First-principles data

| formula | system | theory | remark | Bader charge on F [e] | estimated partial volume per F atom [Å3] | change in net moment of the cell on inserting fluorine [Bohr magnetons] | maximum atomic displacement in the host (occurring for N) [Å] |
|---|---|---|---|---|---|---|---|
| one fluorine atom introduced into the amorphous Ti47N33O20 structure | in one cell, at the highest saddle of the easiest endless path, with nearby atoms Ti 2.01, Ti 2.16, O 2.28, Ti 2.42, Ti 2.47 Å away | DFT (r2SCAN) | a learned potential made the glass | -0.82 | 18.4 | 0.18 | 1.40 |